Calculated properties

- amorphous SiO2 with 4.1 OH per nm², band of the O-H stretch of hydrogen-bonded OH bonded to Si (the lower in wavenumber of 2 such; one mode per cell) at the reacting site before the step O-H* + SiMe3(NEt2) → O-SiMe2(NEt2)* + CH4, 1.5 nm² cell: rev-vdW-DF2 (remark: not checked against measurements; one small patch, and a learned potential made the glass) I_IR per cell (E ⊥ surface) 0.0 km/mol